First-principles data

Compound  Space group  System  Method  Remark  Result
CsMnBiCl6  P312  (11-20) surface, 3.4 Å film  r2SCAN  -  ionization potential (IP) 6.09 eV
Hf₂S₄Se₂Zr  -  neutral hafnium vacancy (V_Hf) (site 2 of 2) in a sheet, supercell size: 36 atoms  N12-SX  doubtful  ionization potential (IP) 6.73 eV
AgNbZr₂  -  (110)-oriented film, approximately 7 Å thick, with Cd on the outermost Ag sites  HSE12s  -  mean density of states in a window of roughly ±0.2 eV centred on E_F 0.994 states/eV per atom
GaTi₃  Pmmn  (100) slab, 9.2 Å thick film  LDA  -  mean density of states in a window of roughly ±0.2 eV centred on E_F 1.264 states/eV per atom
BrC₂CsN₂Ni  I4/mmm  -  PBEsol  -  V/N 20.0 Å³/atom
Heusler Ru₂SnZr  -  neutral tin vacancy (V_Sn), supercell size: 32 atoms  r2SCAN  -  average nearest-neighbor outward relaxation at the defect site 0.026 Å; largest displacement of a host atom 0.067 Å
Cu₂Ga₂MgSr  C2/m  -  HSE06  -  mean density of states in a window of roughly ±0.4 eV centred on E_F 0.324 states/eV per atom
AgIn₈  I4/mmm  (100) slab, 9.8 Å thick film  r²SCAN+rVV10  -  mean density of states in a window of roughly ±0.2 eV centred on E_F 0.355 states/eV per atom
ZrPtSSe3  -  In substituting for Zr in a sheet, 1 in 6  HSE06  doubtful: it includes the strain energy of another functional's geometry  energy of substitution 4.04 eV
La3Zn2  I4/mmm  (001) surface, 9.5 Å film  PET-MAD-S 1.6 (machine-learned potential)  -  γ_surf 0.71 J/m2
BiLuO₃  Pnma  substitutional titanium impurity at the bismuth site (Ti_Bi), with 25% titanium  MS-PBEl  -  total spin moment per cell 1 Bohr magnetons; maximum local spin moment 0.356 Bohr magnetons
GaSeZr  P4/nmm  -  r2SCAN  -  unit-cell parameter a 3.684 Å; unit cell dimension c 8.574 Å; volumetric mass density 6.848 g cm⁻³; mean nearest-neighbour distance 2.710 Å; minimum interatomic distance 2.605 Å
AlCuNiZn  P4mm  substitutional lead impurity at the aluminum site (Pb_Al), 1 out of 8  PET-OMat-S (machine-learned potential)  -  energy of substitution 2.68 eV
Au₂InLa₃Mg₃  P6̄2m  (101̄0) slab, 19.6 Å thick film  HSE06  -  calculated VBM–CBM gap 0.00 eV
AgInTi  C2/m  (100) slab, 7.1 Å thick film  r2SCAN  doubtful  spin polarisation in the vicinity of the Fermi level 31.72 %
Cd₃Pb₄Se₈Sn  Pm  neutral lead vacancy (V_Pb) (site 3 of 4), 32 atoms per supercell, pure elements as reference  TM  doubtful: it includes the strain energy of another functional's geometry  formation energy 1.88 eV
L12 Fe3Pd  Pm-3m  -  PBEsol+DMFT  -  largest lasting magnetic moment of any d shell in the paramagnetic regime 2.118 Bohr magnetons; maximum short-time (τ = 0) d-shell moment 2.550 Bohr magnetons
Sr2AuN  P21/m  (010) surface, 7.8 Å film  PBEsol  -  γ_surf 0.53 J/m2
Au₆CrPd₂  C2/m  (100) slab, 11.5 Å thick film  r2SCAN  not the ground state  γ_surf 1.11 J/m2
Ni₄P₄Ta₅  P1̄  neutral tantalum vacancy (V_Ta) (11-fold site), supercell size: 26 atoms  mBEEF  -  mean density of states in a window of roughly ±0.4 eV centred on E_F 0.480 states/eV per atom
Hf₃Si₂  P4/mbm  substitutional palladium impurity at the silicon site (Pd_Si), 1 out of 12  PBEsol  -  mean density of states in a window of roughly ±0.4 eV centred on E_F 0.710 states/eV per atom
La₂PdPt  R3̄m  (112̄0) slab, 6.3 Å thick film  HISS  -  work function Φ 3.03 eV
ordered MoS₀.₂₅Se₀.₂₅Te₁.₅  P1  substitutional scandium impurity at the molybdenum site (Sc_Mo) (site 2 of 4), 1 out of 16  SevenNet-l3i5 (machine-learned potential)  doubtful: it includes the strain energy of another functional's geometry  energy of substitution -1.87 eV
BiSb₅Se₆Te₃  P1  neutral antimony vacancy (V_Sb) (site 1 of 5), 30 atoms per supercell, pure elements as reference  PET-MAD-S 1.6+D3(BJ) (machine-learned potential)  -  formation energy 1.46 eV